DFT results

r2SCAN gives tetragonal Zn₆CaSi₂ [No. 123] an interband part of Im ε(ω) at a photon energy of 0.5 eV of 65, an interband part of Im ε(ω) at a photon energy of 0.75 eV of 36, an interband part of Im ε(ω) at a photon energy of 1 eV of 36, an interband part of Im ε(ω) at a photon energy of 1.25 eV of 38, an interband part of Im ε(ω) at a photon energy of 1.5 eV of 36 and an interband part of Im ε(ω) at a photon energy of 2 eV of 26.
r2SCAN predicts that LaNiPdSbAs [P4/nmm] has an interband part of Im ε(ω) at a photon energy of 3 eV of 12 and an interband part of Im ε(ω) at a photon energy of 5 eV of 8.0.
r2SCAN gives hexagonal Zn₃Pt₂NiHf₃ [No. 189] an interband part of Im ε(ω) at a photon energy of 3 eV of 13 and an interband part of Im ε(ω) at a photon energy of 5 eV of 8.9.
r2SCAN gives Sr3Ga3Ge2 [Cmcm] an interband part of Im ε(ω) at a photon energy of 3 eV of 13 and an interband part of Im ε(ω) at a photon energy of 5 eV of 5.7.
r2SCAN predicts that SrIr2Sn2 [I4/mmm] has an interband part of Im ε(ω) at a photon energy of 3 eV of 8.5 and an interband part of Im ε(ω) at a photon energy of 5 eV of 7.5.
r2SCAN predicts that orthorhombic AlCu₂Pd₃ [No. 65] has an interband part of Im ε(ω) at a photon energy of 3 eV of 9.5 and an interband part of Im ε(ω) at a photon energy of 5 eV of 4.7.
r2SCAN predicts that NbAgAu [P4/nmm] has an interband part of Im ε(ω) at a photon energy of 0.5 eV of 73, an interband part of Im ε(ω) at a photon energy of 0.75 eV of 58, an interband part of Im ε(ω) at a photon energy of 1 eV of 62, an interband part of Im ε(ω) at a photon energy of 1.25 eV of 44, an interband part of Im ε(ω) at a photon energy of 1.5 eV of 30 and an interband part of Im ε(ω) at a photon energy of 2 eV of 23.
r2SCAN+rVV10 predicts that tetragonal CoLaB [No. 129] has an interband part of Im ε(ω) at a photon energy of 0.5 eV of 32, an interband part of Im ε(ω) at a photon energy of 0.75 eV of 39, an interband part of Im ε(ω) at a photon energy of 1 eV of 27, an interband part of Im ε(ω) at a photon energy of 1.25 eV of 24, an interband part of Im ε(ω) at a photon energy of 1.5 eV of 19 and an interband part of Im ε(ω) at a photon energy of 2 eV of 15.
r2SCAN gives trigonal PtRhSr₆ [No. 163] an interband part of Im ε(ω) at a photon energy of 3 eV of 4.2 and an interband part of Im ε(ω) at a photon energy of 5 eV of 2.6.
r2SCAN predicts that ThPd2Ge2 [I4/mmm] has an interband part of Im ε(ω) at a photon energy of 3 eV of 9.0 and an interband part of Im ε(ω) at a photon energy of 5 eV of 11.
r2SCAN+rVV10 gives La4SbP3 [Pmmm] an interband part of Im ε(ω) at a photon energy of 3 eV of 9.0 and an interband part of Im ε(ω) at a photon energy of 5 eV of 7.3.
r2SCAN predicts that rhombohedral Pd₇Ca₃B₂ [No. 166] has an interband part of Im ε(ω) at a photon energy of 0.5 eV of 50, an interband part of Im ε(ω) at a photon energy of 0.75 eV of 48, an interband part of Im ε(ω) at a photon energy of 1 eV of 49, an interband part of Im ε(ω) at a photon energy of 1.25 eV of 34, an interband part of Im ε(ω) at a photon energy of 1.5 eV of 23 and an interband part of Im ε(ω) at a photon energy of 2 eV of 18.
r2SCAN gives BaNi6Ga12 [R-3m] an interband part of Im ε(ω) at a photon energy of 3 eV of 16 and an interband part of Im ε(ω) at a photon energy of 5 eV of 8.3.
r2SCAN gives Hf2Fe3Ru [P63/mmc] an interband part of Im ε(ω) at a photon energy of 0.5 eV of 65, an interband part of Im ε(ω) at a photon energy of 0.75 eV of 50, an interband part of Im ε(ω) at a photon energy of 1 eV of 40, an interband part of Im ε(ω) at a photon energy of 1.25 eV of 36, an interband part of Im ε(ω) at a photon energy of 1.5 eV of 36 and an interband part of Im ε(ω) at a photon energy of 2 eV of 30.
r2SCAN predicts that cubic Rh₇Lu₄Ge₆ [No. 229] has an interband part of Im ε(ω) at a photon energy of 0.5 eV of 43, an interband part of Im ε(ω) at a photon energy of 0.75 eV of 28, an interband part of Im ε(ω) at a photon energy of 1 eV of 18, an interband part of Im ε(ω) at a photon energy of 1.25 eV of 16, an interband part of Im ε(ω) at a photon energy of 1.5 eV of 20 and an interband part of Im ε(ω) at a photon energy of 2 eV of 29.
r2SCAN gives hexagonal Ga₃PtRh₂Sc₃ [No. 189] an interband part of Im ε(ω) at a photon energy of 3 eV of 16 and an interband part of Im ε(ω) at a photon energy of 5 eV of 8.3.
r2SCAN gives monoclinic SnY₄SeS₂ [No. 10] an interband part of Im ε(ω) at a photon energy of 0.5 eV of 39, an interband part of Im ε(ω) at a photon energy of 0.75 eV of 22, an interband part of Im ε(ω) at a photon energy of 1 eV of 13, an interband part of Im ε(ω) at a photon energy of 1.25 eV of 9.0, an interband part of Im ε(ω) at a photon energy of 1.5 eV of 8.0 and an interband part of Im ε(ω) at a photon energy of 2 eV of 8.2.
r2SCAN gives tetragonal RhRu₂V [No. 123] an interband part of Im ε(ω) at a photon energy of 3 eV of 25 and an interband part of Im ε(ω) at a photon energy of 5 eV of 7.4.
r2SCAN gives Pd2Cu4Au3 [C2/m] an interband part of Im ε(ω) at a photon energy of 0.5 eV of 42, an interband part of Im ε(ω) at a photon energy of 0.75 eV of 12, an interband part of Im ε(ω) at a photon energy of 1 eV of 9.8, an interband part of Im ε(ω) at a photon energy of 1.25 eV of 14, an interband part of Im ε(ω) at a photon energy of 1.5 eV of 15 and an interband part of Im ε(ω) at a photon energy of 2 eV of 14.
r2SCAN gives monoclinic SnRhLa₄ [No. 15] an interband part of Im ε(ω) at a photon energy of 3 eV of 14 and an interband part of Im ε(ω) at a photon energy of 5 eV of 6.9.
r2SCAN predicts that orthorhombic Cu₃SF₂ [No. 44] has an interband part of Im ε(ω) at a photon energy of 0.5 eV of 0.13, an interband part of Im ε(ω) at a photon energy of 0.75 eV of 2.6, an interband part of Im ε(ω) at a photon energy of 1 eV of 5.5, an interband part of Im ε(ω) at a photon energy of 1.25 eV of 6.9, an interband part of Im ε(ω) at a photon energy of 1.5 eV of 3.6 and an interband part of Im ε(ω) at a photon energy of 2 eV of 3.3.
r2SCAN predicts that tetragonal Co₃Mn₄Cr [No. 123] has an interband part of Im ε(ω) at a photon energy of 3 eV of 22 and an interband part of Im ε(ω) at a photon energy of 5 eV of 8.1.
r2SCAN gives Li8Hg3 [R-3m] an interband part of Im ε(ω) at a photon energy of 3 eV of 0.74 and an interband part of Im ε(ω) at a photon energy of 5 eV of 2.5.
r2SCAN predicts that tetragonal SnAu₂BaGe [No. 129] has an interband part of Im ε(ω) at a photon energy of 3 eV of 11 and an interband part of Im ε(ω) at a photon energy of 5 eV of 6.8.
r2SCAN predicts that orthorhombic In₅Sr₃ [No. 63] has an interband part of Im ε(ω) at a photon energy of 0.5 eV of 25, an interband part of Im ε(ω) at a photon energy of 0.75 eV of 24, an interband part of Im ε(ω) at a photon energy of 1 eV of 22, an interband part of Im ε(ω) at a photon energy of 1.25 eV of 24, an interband part of Im ε(ω) at a photon energy of 1.5 eV of 29 and an interband part of Im ε(ω) at a photon energy of 2 eV of 23.
r2SCAN gives orthorhombic WV₃ [No. 71] an interband part of Im ε(ω) at a photon energy of 3 eV of 21 and an interband part of Im ε(ω) at a photon energy of 5 eV of 14.
r2SCAN predicts that La3Pd2Sn3 [Cmcm] has an interband part of Im ε(ω) at a photon energy of 3 eV of 12 and an interband part of Im ε(ω) at a photon energy of 5 eV of 8.5.
r2SCAN predicts that ScMgHfAg [P4mm] has an interband part of Im ε(ω) at a photon energy of 0.5 eV of 43, an interband part of Im ε(ω) at a photon energy of 0.75 eV of 33, an interband part of Im ε(ω) at a photon energy of 1 eV of 40, an interband part of Im ε(ω) at a photon energy of 1.25 eV of 36, an interband part of Im ε(ω) at a photon energy of 1.5 eV of 34 and an interband part of Im ε(ω) at a photon energy of 2 eV of 19.
r2SCAN gives ScZrAu2Ga2 [P-6m2] an interband part of Im ε(ω) at a photon energy of 3 eV of 15 and an interband part of Im ε(ω) at a photon energy of 5 eV of 10.
r2SCAN+U gives cubic MnAgO₃ [No. 204] an interband part of Im ε(ω) at a photon energy of 0.5 eV of 8.4, an interband part of Im ε(ω) at a photon energy of 0.75 eV of 15, an interband part of Im ε(ω) at a photon energy of 1 eV of 8.5, an interband part of Im ε(ω) at a photon energy of 1.25 eV of 7.6, an interband part of Im ε(ω) at a photon energy of 1.5 eV of 5.4 and an interband part of Im ε(ω) at a photon energy of 2 eV of 5.5.
r2SCAN gives tetragonal BiAu₂Tb₅ [No. 140] an interband part of Im ε(ω) at a photon energy of 3 eV of 9.1 and an interband part of Im ε(ω) at a photon energy of 5 eV of 7.7.
r2SCAN gives orthorhombic GaNiY₂Ge₅ [No. 38] an interband part of Im ε(ω) at a photon energy of 0.5 eV of 58, an interband part of Im ε(ω) at a photon energy of 0.75 eV of 47, an interband part of Im ε(ω) at a photon energy of 1 eV of 42, an interband part of Im ε(ω) at a photon energy of 1.25 eV of 31, an interband part of Im ε(ω) at a photon energy of 1.5 eV of 23 and an interband part of Im ε(ω) at a photon energy of 2 eV of 17.